{"compound": "alpha-NbO₂", "space_group": "I4₁/a, tetragonal", "system": "(101) slab", "method": "DFT-r2SCAN", "remark": "perhaps lowered by a distortion", "surface energy γ [J m⁻²]": 1.3}
{"compound": "magnesium titanium nitride MgTi₃N₄", "space_group": "R3̄m, rhombohedral", "method": "DFT-r2SCAN", "total magnetic moment per atom [μ_B/atom]": 0.0}